Simulation summary

underdense amorphous InGaZnO4 of density 5.53 g/cm³, Zn atom (bonded to 4 O at 1.85 to 2.06 Å), quenched structure 7, no defects
functional: HSE06 on r2SCAN geometries
remark: such values missed their lab check; a learned potential made the glass
⁶⁷Zn C_Q: -27.2 MHz

α-cristobalite SiO2(101) with 4.9 single silanols per nm², reaction O-Zr(NMe2)3* + H2O + H2O → O-Zr(NMe2)2(OH)* + HNMe2 + H2O (co-reactant's ligand exchange; following O-H* + Zr(NMe2)4 → O-Zr(NMe2)3* + HNMe2; the grafted Zr is bonded to one O and one OH of the surface), 1.63 nm² cell
functional: r2SCAN+rVV10
d_Zr-O (new bond, final state): 1.99 Å